Simulation summary

Task: estimate the DFT-r2SCAN result for Pd₂Pb (P6₃/mmc).
Answer: theoretical density 12.90 g/cm3, ⟨d_NN⟩ 2.752 angstrom, lattice parameter a 4.659 angstrom, c 5.751 angstrom and average distance from the Pb site to its 11 nearest neighbors 2.920 angstrom

Task: estimate the BEEF-vdW result for WMo2SiN2 (P4mm).
Answer: mean density of states in a window of roughly ±0.2 eV centred on E_F 0.454 states/eV per atom